Calculated properties

compound, case, theory, remark, stable charge with the Fermi level at the VBM of amorphous Si3N4 [e], stable charge with the Fermi level at the CBM of amorphous Si3N4 [e]
interstitial H near the a-Al2O3/a-Si3N4 interface, "3.8 Å into the amorphous Si3N4 from interface 2, bonded to 1 N at charge +1, bonded to 1 Si at charge -1", r²SCAN, one site in one model; shallow levels aren't counted; its depth differs with its charge, 1, -1